DFT results

At the r²SCAN ΔSCF level, an In atom (neighbours O at 2.12, 2.13, 2.16, 2.35 and 2.48 Å; H at 1.88 Å; nearest metal Ga at 3.08 Å; 1.88 Å from the defect) at interstitial H (charge -1; as H on metal; nearest metals In at 1.9 Å, Ga at 2.0 Å, Zn at 2.6 Å, Ga at 3.1 Å and Zn at 3.4 Å) in amorphous InGaZnO4 (remark: not checked against measurements; a learned potential made the glass; usually not the lowest form at this charge; without the cell's charged background, about 0.2 eV higher per unit of positive charge) shows a ΔBE(In 3d) relative to the In mean in the defect-free film of -0.04 eV.